{"compound": "gas-phase protonolysis WO2Cl2 + HN(CH3)2 → WO2(N(CH3)2)Cl + HCl", "method": "ωB97X-D3(BJ)", "activation entropy at 298 K and 1 bar relative to the separated reactants on the singlet surface [J/(mol K)]": -164.8, "vibrational zero-point component of Δ‡H on the singlet PES referenced to the separated reactants [kJ mol⁻¹]": -10.1}
{"compound": "gas-phase formation of WClI4 and HCl from WCl2I3 and HI by protonolysis", "method": "ωB97X-D3(BJ)", "activation entropy at 298 K and 1 bar relative to the separated reactants on the doublet surface [J/(mol K)]": -156.8, "zero-point energy correction to the activation enthalpy from separated reactants (doublet pathway) [kJ mol⁻¹]": -2.3}
{"compound": "gas-phase reaction Hf(MeCp)2(CH3)2 + SiH(NH2)3 → HfH(MeCp)(CH3)2 + Si(NH2)3(cyclo[C(CH3)CHCHCHCH])", "system": "second reactant: a molecular model of a hydride on nitride; surface modeled: silicon nitride", "method": "ωB97X-D3(BJ)", "remark": "another of the model's groups binds in the highest saddle, which may lie too low", "activation entropy at 298 K and 1 bar relative to the separated reactants on the singlet surface [J/(mol K)]": -214.2, "vibrational zero-point component of Δ‡H on the singlet PES referenced to the separated reactants [kJ mol⁻¹]": 9.1}
{"compound": "gas-phase formation of Nb(OH)2Cl3 and HCl from Nb(OH)Cl4 and H2O by protonolysis", "method": "ωB97X-D3(BJ)", "activation entropy at 298 K and 1 bar relative to the separated reactants on the singlet surface [J/(mol K)]": -155.2, "vibrational zero-point component of Δ‡H on the singlet PES referenced to the separated reactants [kJ mol⁻¹]": -2.9}
{"compound": "the gas-phase protolysis TaH2Cp2Cl + HCl → TaHCp2Cl2 + H2", "method": "ωB97X-D3(BJ)", "activation entropy at 298 K and 1 bar relative to the separated reactants on the singlet surface [J/(mol K)]": -150.5, "vibrational zero-point component of Δ‡H on the singlet PES referenced to the separated reactants [kJ mol⁻¹]": 9.0}
{"compound": "gas-phase ligand exchange NiH(tmeda)Cl + SiH4 → NiH2(tmeda) + SiH3Cl", "system": "tmeda: tetramethylethylenediamine", "method": "ωB97X-D3(BJ)", "remark": "a ground state's spin is unsure", "activation entropy at 298 K and 1 bar relative to the separated reactants on the singlet surface [J/(mol K)]": -177.6, "vibrational zero-point component of Δ‡H on the singlet PES referenced to the separated reactants [kJ mol⁻¹]": 13.0}
{"compound": "the gas-phase protolysis Ta((CH3)3CN)(N(CH3)2)3 + N2H4 → Ta((CH3)3CN)(N(CH3)2)2(NH2NH) + HN(CH3)2", "method": "ωB97X-D3(BJ)", "activation entropy at 298 K and 1 bar relative to the separated reactants on the singlet surface [J/(mol K)]": -189.4, "vibrational zero-point component of Δ‡H on the singlet PES referenced to the separated reactants [kJ mol⁻¹]": -2.8}
{"compound": "gas-phase ligand exchange Ta((CH3)3CN)(N(CH3)2)3 + Al(CH3)3 → Ta((CH3)3CN)(N(CH3)2)2(CH3) + Al(N(CH3)2)(CH3)2", "method": "ωB97X-D3(BJ)", "activation entropy at 298 K and 1 bar relative to the separated reactants on the singlet surface [J/(mol K)]": -244.7, "vibrational zero-point component of Δ‡H on the singlet PES referenced to the separated reactants [kJ mol⁻¹]": 16.0}
{"compound": "the gas-phase oxidative addition Pt(CH3)2 + PH3 → PtH(CH3)2(PH2)", "method": "ωB97X-D3(BJ)", "entropy change from separated reactants to the triplet-path TS at 298 K and 1 bar [J/(mol K)]": -118.2, "ZPE term in the triplet-channel enthalpy barrier referenced to infinitely separated reactants [kJ mol⁻¹]": -3.0}
{"compound": "gas-phase addition of H2S to WOF4 to form W(OH)(SH)F4", "method": "ωB97X-D3(BJ)", "activation entropy at 298 K and 1 bar relative to the separated reactants on the singlet surface [J/(mol K)]": -143.7, "vibrational zero-point component of Δ‡H on the singlet PES referenced to the separated reactants [kJ mol⁻¹]": 0.0}
{"compound": "gas-phase conversion of GeH4 to GeH3SiCl3 via silylation by Si2Cl6 with release of SiHCl3", "method": "ωB97X-D3(BJ)", "activation entropy at 298 K and 1 bar relative to the separated reactants on the singlet surface [J/(mol K)]": -149.7, "vibrational zero-point component of Δ‡H on the singlet PES referenced to the separated reactants [kJ mol⁻¹]": 6.7}
{"compound": "gas-phase formation of W(OH)2F4 and HF from W(OH)F5 and H2O by protonolysis", "method": "ωB97X-D3(BJ)", "activation entropy at 298 K and 1 bar relative to the separated reactants on the singlet surface [J/(mol K)]": -178.0, "vibrational zero-point component of Δ‡H on the singlet PES referenced to the separated reactants [kJ mol⁻¹]": 8.6}
{"compound": "gas-phase formation of InBrCl2 and HCl from InCl3 and HBr by protonolysis", "method": "ωB97X-D3(BJ)", "activation entropy at 298 K and 1 bar relative to the separated reactants on the singlet surface [J/(mol K)]": -139.0, "vibrational zero-point component of Δ‡H on the singlet PES referenced to the separated reactants [kJ mol⁻¹]": -2.3}
{"compound": "gas-phase formation of SiH(CH3)2(OCH2CH3) and CH4 from SiH(CH3)3 and CH3CH2OH by protonolysis", "method": "ωB97X-D3(BJ)", "activation entropy at 298 K and 1 bar relative to the separated reactants on the singlet surface [J/(mol K)]": -159.0, "vibrational zero-point component of Δ‡H on the singlet PES referenced to the separated reactants [kJ mol⁻¹]": -4.8}
{"compound": "gas-phase protolysis MoO2(acac)2 + H2O2 → MoO2(acac)(OOH) + Hacac", "system": "Hacac: acetylacetone (enol), acac: acetylacetonate", "method": "ωB97X-D3(BJ)", "activation entropy at 298 K and 1 bar relative to the separated reactants on the singlet surface [J/(mol K)]": -170.5, "vibrational zero-point component of Δ‡H on the singlet PES referenced to the separated reactants [kJ mol⁻¹]": -4.2}
{"compound": "the gas-phase ligand exchange Co(CH2CHCH2)(CO)3 + SiH(CH3)3 → CoH(CO)3 + Si(CH2CHCH2)(CH3)3", "method": "ωB97X-D3(BJ)", "activation entropy at 298 K and 1 bar relative to the separated reactants on the singlet surface [J/(mol K)]": -182.5, "vibrational zero-point component of Δ‡H on the singlet PES referenced to the separated reactants [kJ mol⁻¹]": 3.1}
{"compound": "the gas-phase protolysis PtF6 + HN(CH3)2 → Pt(N(CH3)2)F5 + HF", "method": "ωB97X-D3(BJ)", "remark": "spin-contaminated", "activation entropy at 298 K and 1 bar relative to the separated reactants on the singlet surface [J/(mol K)]": -132.8, "vibrational zero-point component of Δ‡H on the singlet PES referenced to the separated reactants [kJ mol⁻¹]": -9.2}
{"compound": "gas-phase formation of TaH2(CH3)Cl2 and CH4 from TaH(CH3)2Cl2 and H2 by protonolysis", "method": "ωB97X-D3(BJ)", "activation entropy at 298 K and 1 bar relative to the separated reactants on the singlet surface [J/(mol K)]": -128.3, "vibrational zero-point component of Δ‡H on the singlet PES referenced to the separated reactants [kJ mol⁻¹]": 21.9}
{"compound": "gas-phase formation of TaH2(CH3O)3 and CH3OH from TaH(CH3O)4 and H2 by protonolysis", "method": "ωB97X-D3(BJ)", "activation entropy at 298 K and 1 bar relative to the separated reactants on the singlet surface [J/(mol K)]": -123.0, "vibrational zero-point component of Δ‡H on the singlet PES referenced to the separated reactants [kJ mol⁻¹]": 13.9}
{"compound": "gas-phase reaction Rh(C2H4)2(acac) + SiH2Cl2 → RhH(SiHCl2)(C2H4)2(acac)", "system": "acac: acetylacetonate", "method": "ωB97X-D3(BJ)", "activation entropy at 298 K and 1 bar relative to the separated reactants on the singlet surface [J/(mol K)]": -178.5, "vibrational zero-point component of Δ‡H on the singlet PES referenced to the separated reactants [kJ mol⁻¹]": 4.9}
{"compound": "gas-phase formation of CH3Si(CH3)2PH2 and H2 from SiH(CH3)3 and PH3 by protonolysis", "method": "ωB97X-D3(BJ)", "activation entropy at 298 K and 1 bar relative to the separated reactants on the singlet surface [J/(mol K)]": -139.8, "vibrational zero-point component of Δ‡H on the singlet PES referenced to the separated reactants [kJ mol⁻¹]": -3.0}
{"compound": "gas-phase protolysis TaH3Cp2 + HCl → TaH2Cp2Cl + H2", "method": "ωB97X-D3(BJ)", "activation entropy at 298 K and 1 bar relative to the separated reactants on the singlet surface [J/(mol K)]": -128.0, "vibrational zero-point component of Δ‡H on the singlet PES referenced to the separated reactants [kJ mol⁻¹]": 4.4}
{"compound": "gas-phase silylation SiH(N(CH3)2)3 + Si2H6 → CH3N(CH3)SiH(SiH3)N(CH3)CH3 + SiH3N(CH3)2", "method": "ωB97X-D3(BJ)", "activation entropy at 298 K and 1 bar relative to the separated reactants on the singlet surface [J/(mol K)]": -210.7, "vibrational zero-point component of Δ‡H on the singlet PES referenced to the separated reactants [kJ mol⁻¹]": 16.6}
{"compound": "formation of W(CH2)(CH3)5 and NH3 from W(CH3)6 and NH2 via gas-phase abstraction", "method": "ωB97X-D3(BJ)", "activation entropy at 298 K and 1 bar relative to the separated reactants on the doublet surface [J/(mol K)]": -138.6, "zero-point energy correction to the activation enthalpy from separated reactants (doublet pathway) [kJ mol⁻¹]": -1.1}